Calculated properties

We ran HSE06 ΔSCF on r2SCAN+rVV10 geometries on an O atom (bonded to H and C, and to La of the surface; donating an H bond to O) of intact adsorbed HCOOH on hydroxylated hexagonal La2O3(0001), with 10.0 OH per nm² (coverage 0.83 per nm²) (remark: not checked against measurements; one of several forms of this termination; the surface is metastable, as it has a lower form; at best metastable, as a reacted form is lower; a bond of the surface opens; a little less sure, as it converged slowly) and found that its binding-energy shift ΔE$_b$ of the O 1s photoemission peak, taking O attached to both H and C in gas-phase HCOOH as zero is -4.76 eV.
When an O atom (bonded to Ru) of intact adsorbed RuO4 on GaAs(110) (clean surface) (θ = 0.74 nm⁻²) is calculated with PBEsol ΔSCF on r2SCAN+rVV10 geometries (remark: not checked against measurements; partly dissociated, with a bond stretched by over 18%; a bond of the surface opens; less sure, as electrons probably drifted into a level that the hole pulls down), the O 1s BE shift (reference: O attached to Ru in RuO$_4$ vapor) is -3.88 eV.
We ran r2SCAN ΔSCF on HSE06 geometries on an O atom (bonded to 1 Si at 1.58 Å and 1 Hf at 2.07 Å with an angle of 97°; 4.7 Å from the defect's centre; 0.5 Å into the amorphous SiO2 from the interface) at an O vacancy (charge -2; 3.0 Å into the orthorhombic Hf0.5Zr0.5O2 from the interface) in a stack of o-Hf$_{0.5}$Zr$_{0.5}$O$_2$(100) on a-SiO$_2$ (remark: atoms' shifts narrowly missed their lab check; one small model of the interface; the alloy is an ordered stand-in; includes this model's interface dipole) and found that its O 1s CLS referenced to the mean line inside the orthorhombic Hf$_{0.5}$Zr$_{0.5}$O$_2$ without the defect is -0.45 eV.
We ran PBEsol ΔSCF on HSE06 geometries on an O atom (bonded to 1 Ga at 1.86 Å and 3 Zn at 2.00 to 2.11 Å; 3.3 Å from the defect's centre; 4.2 Å into the amorphous InGaZn4O7 from the interface) at an O vacancy (charge +2; 1.0 Å into the amorphous InGaZn4O7 from the interface) in a stack of amorphous InGaZn$_4$O$_7$ with an amorphous Al$_2$O$_3$ overlayer (remark: atoms' shifts narrowly missed their lab check; one small model of the interface; includes a wider rearrangement of the stack) and found that its O 1s BE shift vs. the same atom without the defect is 0.04 eV, its initial-state O 1s binding energy shift relative to the same atom in the defect-free structure is 0.10 eV and its final-state component of the O 1s CLS vs. the same atom in the defect-free cell is -0.06 eV.